{"formula": "monoclinic AlLiO2", "sg": "C2/m", "xc": "r2SCAN", "K0 [GPa]": 178}
{"formula": "Nd2AlO3N", "sg": "I4mm", "xc": "HSE06", "remark": "4f levels left out", "calculated band gap [eV]": 2.05}